[rev-vdW-DF2] decomposition of MoO2Cl2* to MoO2Cl* + Cl* over silicon-terminated Mo3Si(110) with preadsorbed oxygen (11.8 atoms/nm²), slab area 1.35 × 10⁻¹⁴ cm² per cell (remark: the layer has a lower arrangement that the search missed; the surface itself rearranges; the layer rearranges into a higher form than its reference, and a lower one may exist): d(Mo–Cl) at the transition state for the bond being cleaved = 3.31 Å, ν_imag of the transition state (magnitude, slab frozen) = 37 cm⁻¹, q_ads(TS), net Bader charge = -2.29 e, E_ZPE(TS) − E_ZPE(IS) = 0.00 eV